| Compound | Space group | Theory | m<sub>net</sub> per magnetic atom (spins free to rotate) [Bohr magnetons] |
|---|---|---|---|
| hexagonal CuMnRh<sub>2</sub>O<sub>5</sub> | No. 187 | r2SCAN+U | 0.00 |